crystal; system; theory; remark; minimum bond distance r_min(Hf–O) [angstrom]; d_max(Hf–O) [angstrom]; d(Hf–N_ads) [angstrom]
hydroxylated m-HfO₂(1̄11) with terminal and bridging OH coverages of 2.3 and 2.3 nm⁻²; "surface Hf atom (bonded to 6 O, and to N of the adsorbate; 1.5 Å below the adsorbate-free surface's top heavy atom; one of 2 alike) beside the adsorbed product of the step O-H* + W(NtBu)2(NMe2)2 → O-W(NtBu)2(NMe2)* + HNMe2, coverage = 0.76/nm2"; r2SCAN+rVV10; the product may have lower forms; 2.05; 2.22; 2.29